BiMoN₃ [Ama2], +2% [100] uniaxial strain
functional: HSE06
lattice constant a: 3.837 Å
b lattice parameter: 14.29 Å
unit-cell parameter c: 5.643 Å
theoretical density: 7.447 g/cm^3
mean nearest-neighbour distance: 1.935 Å
shortest bond length from N to its first coordination sphere: 1.764 Å